Computed values

compound; symmetry; system; theory; result; experimental value
Al; I4/mmm; -; DFT (PBE); "lattice parameter a 2.857 angstrom; unit-cell parameter c 4.039 angstrom"; -
Al8Cr4Th; I4/mmm; Co_{Cr} center, 25% Co-doped; DFT (PBEsol); "lattice parameter a 8.859 angstrom; unit-cell parameter c 5.043 angstrom; average bond length at the dopant site (10 nearest neighbors) 2.590 angstrom; volumetric strain based on volume per atom -0.391 %"; -
PdAu; R-3m; Pt substituting for Au, 1 in 16; DFT-LDA; "lattice parameter a 2.796 angstrom; unit-cell parameter c 13.60 angstrom; average bond length at the dopant site (12 nearest neighbors) 2.776 angstrom; volumetric strain based on volume per atom -0.336 %"; -
Ti3CN2; P-3m1; -; DFT (r2SCAN); "lattice parameter a 3.020 angstrom; unit-cell parameter c 7.397 angstrom"; -
nevskite (BiSe); P-3m1; S_{Se} center (site 2 of 3), 4.17% S-doped; PBE+D3(BJ); "lattice parameter a 4.217 angstrom; unit-cell parameter c 22.57 angstrom; average bond length at the dopant site (6 nearest neighbors) 3.020 angstrom; volumetric strain based on volume per atom -0.580 %"; -
ordered WS1.5Te0.5; R3m; Cl_{S} center (site 3 of 3), 16.7% Cl-doped; PBE+D3(BJ); "lattice parameter a 3.228 angstrom; unit-cell parameter c 38.25 angstrom; average bond length at the dopant site (3 nearest neighbors) 2.579 angstrom; volumetric strain based on volume per atom 1.129 %"; -
GaSe; P-6m2; at a (0001) biaxial strain of -0.75%; PBE+D3(BJ); "lattice parameter a 3.751 angstrom; unit-cell parameter c 15.95 angstrom"; unstrained GaSe (ε (2H), P-6m2): a = 3.755, c = 15.946 Å
ZrZn4P2As2; P4/mmm; Te_{As} center (4-fold site), 25% Te-doped; DFT (PBEsol); "lattice parameter a 3.978 angstrom; unit-cell parameter c 11.24 angstrom; average bond length at the dopant site (4 nearest neighbors) 2.813 angstrom; volumetric strain based on volume per atom 2.714 %"; -